Q: What does RPBE on rescaled r2SCAN geometries give for cleavage fracture on (110) planes in cubic hafnium carbide (No. 225) (stepped cleavage surface, 4.64 Å × 6.56 Å surface cell) (remark: not checked against measurements)?
A: The ideal work of separation to form two relaxed surfaces in the most favorable configuration found with r2SCAN is 4.87 J/m².

Task: estimate the hybrid DFT (HSE06) result for a zirconium–vacancy defect pair (Zr$_\text{Si}$–V$_\text{Si}$) in low quartz (silica) (M$_{tot}$ = 1 μ_B at q = +1, M$_{tot}$ = 0 μ_B at q = 0) (remark: such energies were too low in their lab check).
Answer: E$_{em}$^vert (e⁻ capture, initial q = +1) 4.78 eV and optical ionization energy (vertical) for hole detrapping from charge +1 3.04 eV